* low-density amorphous InGaZnO$_4$ (5.53 g/cm³), 13 O atoms (those within 4 Å of the defect) at an O vacancy holding one H (charge +1; as H on metal; the missing O was bonded to 1 In and 2 Zn; nearest metals Zn at 1.5 Å, Zn at 1.6 Å, In at 2.5 Å, Ga at 2.9 Å and Zn at 3.4 Å): r2SCAN meta-GGA (remark: not checked against measurements; a learned potential made the glass; without the cell's charged background, about 0.2 eV higher per unit of positive charge) average O 1s XPS binding-energy shift (initial-state approximation, referenced to the same atoms without the defect) -0.06 eV
* amorphous In2O3, 13 non-hydroxyl O atoms (those within 4 Å of the defect) at interstitial H (charge -1; as a hydroxyl; nearest metals In at 2.7 Å, In at 2.9 Å, In at 2.9 Å, In at 3.0 Å and In at 3.2 Å): r2SCAN meta-GGA (remark: not checked against measurements; a learned potential made the glass; the structure isn't a minimum in HSE06; it may ionize in a larger cell; metals trap two of the electrons, and in HSE06 such forms are almost never as stable as charge +1; includes a lasting rearrangement of the glass; without the cell's charged background, about 0.2 eV higher per unit of positive charge) average O 1s XPS binding-energy shift (initial-state approximation, referenced to the same atoms without the defect) -0.13 eV
* amorphous gallium zinc oxide with an atomic Ga:Zn ratio of 1:5, 19 non-hydroxyl O atoms (those within 4 Å of the defect) at an O vacancy holding two H (charge +2; as one H on metal and a hydroxyl; the missing O was bonded to 4 Zn; nearest metals Zn at 2.1 Å, Zn at 2.2 Å, Zn at 2.3 Å, Zn at 2.8 Å and Zn at 3.7 Å): r2SCAN meta-GGA (remark: not checked against measurements; a learned potential made the glass; without the cell's charged background, about 0.2 eV higher per unit of positive charge) average O 1s XPS binding-energy shift (initial-state approximation, referenced to the same atoms without the defect) 0.19 eV
* amorphous In-Ga oxide (In:Ga = 3:1), 12 O atoms (those within 4 Å of the defect) at interstitial H (charge -1; as H on metal; nearest metals Ga at 1.5 Å, Ga at 3.0 Å, In at 3.0 Å, Ga at 3.1 Å and Ga at 3.2 Å): r2SCAN meta-GGA (remark: not checked against measurements; a learned potential made the glass; usually not the lowest form at this charge; without the cell's charged background, about 0.2 eV higher per unit of positive charge) average O 1s XPS binding-energy shift (initial-state approximation, referenced to the same atoms without the defect) -0.07 eV
* amorphous SiO2 on rutile SnO2(101), model's 14 O atoms bonded to two Sn and one Si in the amorphous SiO2 in a stack: PBEsol on HSE06 geometries (remark: atoms' shifts narrowly missed their lab check; one small model of the interface; includes this model's interface dipole) mean initial-state O 1s binding-energy shift (relative to the mean line inside the rutile SnO2) 0.29 eV, lowest initial-state O 1s binding-energy shift (relative to the mean line inside the rutile SnO2) -0.31 eV, highest initial-state O 1s binding-energy shift (relative to the mean line inside the rutile SnO2) 0.74 eV
* amorphous mixed oxide of indium, gallium and zinc in the atomic proportions 4:2:3, 13 O atoms (those within 4 Å of the defect) at an O vacancy (charge +2; the missing O was bonded to 2 In, 1 Ga and 1 Zn; nearest metals Zn at 2.0 Å, In at 2.3 Å, In at 2.4 Å, Ga at 2.5 Å and Ga at 2.7 Å): r2SCAN meta-GGA (remark: not checked against measurements; a learned potential made the glass; without the cell's charged background, about 0.2 eV higher per unit of positive charge) average O 1s XPS binding-energy shift (initial-state approximation, referenced to the same atoms without the defect) 0.20 eV
* amorphous mixed oxide of indium, gallium and zinc in the atomic proportions 2:1:1, 17 O atoms (those within 4 Å of the defect) at an O vacancy holding two H (charge 0; as two H on metals; the missing O was bonded to 1 In, 1 Ga and 2 Zn; nearest metals In at 1.9 Å, Ga at 2.0 Å, Zn at 2.1 Å, Zn at 2.2 Å and Zn at 3.6 Å): r2SCAN meta-GGA (remark: not checked against measurements; a learned potential made the glass) average O 1s XPS binding-energy shift (initial-state approximation, referenced to the same atoms without the defect) 0.04 eV
* amorphous In-Ga-Zn oxide (In:Ga:Zn = 2:3:1), 18 O atoms (those within 4 Å of the defect) at an O vacancy holding one H (charge -1; as H on metal; the missing O was bonded to 2 In, 1 Ga and 1 Zn; nearest metals In at 1.5 Å, In at 1.8 Å, In at 2.6 Å, In at 2.8 Å and Ga at 3.4 Å): r2SCAN meta-GGA (remark: not checked against measurements; a learned potential made the glass; metals trap two of the electrons, and in HSE06 such forms are almost never as stable as charge +1; without the cell's charged background, about 0.2 eV higher per unit of positive charge) average O 1s XPS binding-energy shift (initial-state approximation, referenced to the same atoms without the defect) 0.07 eV
* HfO2/SiO2 on Si(001), model's 42 O atoms bonded to three Hf in the amorphous HfO2 in a stack: PBEsol on HSE06 geometries (remark: atoms' shifts narrowly missed their lab check; one small model of the interface; includes this model's interface dipole) mean initial-state O 1s binding energy relative to its average within the amorphous SiO$_2$ film on the top face of the channel -0.09 eV, min. initial-state O 1s CLS w.r.t. the average BE within a-SiO$_2$ on the upper channel face -0.52 eV, O 1s initial-state CLS, maximum (ref. mean line inside a-SiO$_2$ on top channel face) 0.44 eV
* amorphous mixed oxide of indium, gallium and zinc in the atomic proportions 1:1:2, 9 non-hydroxyl O atoms (those within 4 Å of the defect) at interstitial H (charge -1; as a hydroxyl; nearest metals Zn at 2.5 Å, Zn at 2.5 Å, Zn at 2.6 Å, Ga at 2.7 Å and In at 2.8 Å): r2SCAN meta-GGA (remark: not checked against measurements; a learned potential made the glass; metals trap two of the electrons, and in HSE06 such forms are almost never as stable as charge +1; includes a lasting rearrangement of the glass; without the cell's charged background, about 0.2 eV higher per unit of positive charge) average O 1s XPS binding-energy shift (initial-state approximation, referenced to the same atoms without the defect) -0.24 eV
* amorphous In-Ga-Zn oxide (In:Ga:Zn = 3:1:2), 12 non-hydroxyl O atoms (those within 4 Å of the defect) at interstitial H (charge -1; as a hydroxyl; nearest metals Zn at 2.3 Å, Ga at 2.4 Å, Zn at 2.7 Å, In at 2.8 Å and Ga at 2.8 Å): r2SCAN meta-GGA (remark: not checked against measurements; a learned potential made the glass; it may ionize in a larger cell; metals trap two of the electrons, and in HSE06 such forms are almost never as stable as charge +1; includes a lasting rearrangement of the glass; without the cell's charged background, about 0.2 eV higher per unit of positive charge) average O 1s XPS binding-energy shift (initial-state approximation, referenced to the same atoms without the defect) 0.07 eV
* amorphous In-Ga-Zn oxide (In:Ga:Zn = 1:3:6), 20 non-hydroxyl O atoms (those within 4 Å of the defect) at an O vacancy holding two H (charge +2; as one H on metal and a hydroxyl; the missing O was bonded to 1 Ga and 3 Zn; nearest metals Ga at 1.8 Å, Zn at 2.1 Å, Zn at 2.3 Å, Zn at 2.8 Å and Zn at 3.3 Å): r2SCAN meta-GGA (remark: not checked against measurements; a learned potential made the glass; the structure isn't a minimum in HSE06; without the cell's charged background, about 0.2 eV higher per unit of positive charge) average O 1s XPS binding-energy shift (initial-state approximation, referenced to the same atoms without the defect) 0.15 eV
* amorphous mixed oxide of indium, gallium and zinc in the atomic proportions 1:2:1, 12 O atoms (those within 4 Å of the defect) at an O vacancy (charge 0; the missing O was bonded to 3 In and 1 Ga; nearest metals In at 1.3 Å, Ga at 2.0 Å, In at 2.4 Å, In at 2.5 Å and Zn at 3.1 Å): r2SCAN meta-GGA (remark: not checked against measurements; a learned potential made the glass) average O 1s XPS binding-energy shift (initial-state approximation, referenced to the same atoms without the defect) 0.09 eV
* amorphous mixed oxide of indium, gallium and zinc in the atomic proportions 2:1:2, 11 non-hydroxyl O atoms (those within 4 Å of the defect) at interstitial H (charge -1; as a hydroxyl; nearest metals Zn at 2.4 Å, Ga at 2.5 Å, Ga at 2.6 Å, In at 2.8 Å and Ga at 2.8 Å): r2SCAN meta-GGA (remark: not checked against measurements; a learned potential made the glass; the structure isn't a minimum in HSE06; it may ionize in a larger cell; metals trap two of the electrons, and in HSE06 such forms are almost never as stable as charge +1; includes a lasting rearrangement of the glass; without the cell's charged background, about 0.2 eV higher per unit of positive charge) average O 1s XPS binding-energy shift (initial-state approximation, referenced to the same atoms without the defect) 0.03 eV
* amorphous mixed oxide of indium, gallium and zinc in the atomic proportions 2:2:1, 14 non-hydroxyl O atoms (those within 4 Å of the defect) at interstitial H (charge +1; as a hydroxyl; nearest metals Ga at 2.4 Å, In at 2.5 Å, Ga at 2.5 Å, Zn at 2.6 Å and Ga at 2.9 Å): r2SCAN meta-GGA (remark: not checked against measurements; a learned potential made the glass; without the cell's charged background, about 0.2 eV higher per unit of positive charge) average O 1s XPS binding-energy shift (initial-state approximation, referenced to the same atoms without the defect) 0.18 eV
* amorphous mixed oxide of indium, gallium and zinc in the atomic proportions 1:1:4, 14 O atoms (those within 4 Å of the defect) at an O vacancy (charge 0; the missing O was bonded to 4 Zn; nearest metals Zn at 1.7 Å, Zn at 1.8 Å, Zn at 2.0 Å, Zn at 2.1 Å and Zn at 2.8 Å): r2SCAN meta-GGA (remark: not checked against measurements; a learned potential made the glass) average O 1s XPS binding-energy shift (initial-state approximation, referenced to the same atoms without the defect) 0.02 eV
* amorphous indium gallium oxide with an atomic In:Ga ratio of 1:1, 12 O atoms (those within 4 Å of the defect) at interstitial H (charge -1; as H on metal; nearest metals In at 1.7 Å, In at 2.0 Å, Ga at 3.2 Å, Ga at 3.5 Å and In at 3.5 Å): r2SCAN meta-GGA (remark: not checked against measurements; a learned potential made the glass; usually not the lowest form at this charge; includes a lasting rearrangement of the glass; without the cell's charged background, about 0.2 eV higher per unit of positive charge) average O 1s XPS binding-energy shift (initial-state approximation, referenced to the same atoms without the defect) 0.02 eV
* TiN(001)/a-ZrO$_2$/TiN(001) stack with 5.2 extra O atoms per nm², model's 22 O atoms bonded to two Zr and one Ti in the amorphous ZrO2 in a stack: PBEsol on r²SCAN geometries (remark: atoms' shifts narrowly missed their lab check; one small model of the interface; the shift's zero is unsure by a few tenths of an eV) mean initial-state ΔE$_B$(O 1s) relative to the mean E$_B$ at 3–5.5 Å from the metal in amorphous ZrO$_2$ 0.26 eV, lowest O 1s binding energy shift in the initial-state approximation, relative to the average binding energy in amorphous ZrO$_2$ at 3–5.5 Å from the metal 0.01 eV, maximum O 1s initial-state CLS with respect to the average line position 3–5.5 Å from the metal in a-ZrO$_2$ 0.45 eV
* amorphous Al$_2$O$_3$ on cubic bixbyite In$_2$O$_3$(001), model's 3 O atoms bonded to two Al and one In in the amorphous Al2O3 in a stack: PBEsol on HSE06 geometries (remark: atoms' shifts narrowly missed their lab check; one small model of the interface; includes this model's interface dipole) mean initial-state O 1s binding-energy shift (relative to the mean line inside the bixbyite In2O3) -0.70 eV, lowest initial-state O 1s binding-energy shift (relative to the mean line inside the bixbyite In2O3) -0.83 eV, highest initial-state O 1s binding-energy shift (relative to the mean line inside the bixbyite In2O3) -0.57 eV
* amorphous In-Ga-Zn oxide (In:Ga:Zn = 5:1:6), 11 O atoms (those within 4 Å of the defect) at an O vacancy (charge +2; the missing O was bonded to 1 In, 1 Ga and 2 Zn; nearest metals In at 2.2 Å, Zn at 2.6 Å, Zn at 2.8 Å, Ga at 2.9 Å and Zn at 3.0 Å): r2SCAN meta-GGA (remark: not checked against measurements; a learned potential made the glass; the structure isn't a minimum in HSE06; without the cell's charged background, about 0.2 eV higher per unit of positive charge) average O 1s XPS binding-energy shift (initial-state approximation, referenced to the same atoms without the defect) 0.11 eV
* a-HfO$_2$/a-In$_2$O$_3$ stack, model's 6 O atoms bonded to three Hf and one In in the amorphous HfO2 in a stack: PBEsol on HSE06 geometries (remark: atoms' shifts narrowly missed their lab check; one small model of the interface; includes this model's interface dipole) ⟨ΔE$_B$⟩ of O 1s (initial state, zero at the mean line inside the amorphous In$_2$O$_3$) -0.30 eV, initial-state O 1s XPS shift (minimum, referenced to the average peak position inside the amorphous In$_2$O$_3$ film) -0.65 eV, max initial-state ΔE$_B$(O 1s) relative to the average E$_B$ inside the amorphous In$_2$O$_3$ -0.15 eV
* β-phase Ga$_2$O$_3$(010) with an amorphous SiO$_2$ overlayer, model's 56 O atoms bonded to three Ga in the β-Ga2O3 in a stack: PBEsol on HSE06 geometries (remark: atoms' shifts narrowly missed their lab check; one small model of the interface) mean initial-state O 1s binding-energy shift (relative to the mean line inside the β-Ga2O3) -0.14 eV, lowest initial-state O 1s binding-energy shift (relative to the mean line inside the β-Ga2O3) -0.98 eV, highest initial-state O 1s binding-energy shift (relative to the mean line inside the β-Ga2O3) 0.58 eV
* amorphous mixed oxide of indium, gallium and zinc in the atomic proportions 4:1:1, 11 O atoms (those within 4 Å of the defect) at interstitial H (charge -1; as H on metal; nearest metals In at 1.8 Å, Zn at 2.1 Å, In at 2.6 Å, Zn at 2.8 Å and In at 3.0 Å): r2SCAN meta-GGA (remark: not checked against measurements; a learned potential made the glass; usually not the lowest form at this charge; without the cell's charged background, about 0.2 eV higher per unit of positive charge) average O 1s XPS binding-energy shift (initial-state approximation, referenced to the same atoms without the defect) -0.09 eV
* amorphous gallium zinc oxide with an atomic Ga:Zn ratio of 1:1, 10 non-hydroxyl O atoms (those within 4 Å of the defect) at interstitial H (charge -1; as a hydroxyl; nearest metals Ga at 2.4 Å, Zn at 2.4 Å, Zn at 2.7 Å, Zn at 3.1 Å and Zn at 3.2 Å): r2SCAN meta-GGA (remark: not checked against measurements; a learned potential made the glass; metals trap two of the electrons, and in HSE06 such forms are almost never as stable as charge +1; includes a lasting rearrangement of the glass; without the cell's charged background, about 0.2 eV higher per unit of positive charge) average O 1s XPS binding-energy shift (initial-state approximation, referenced to the same atoms without the defect) -0.12 eV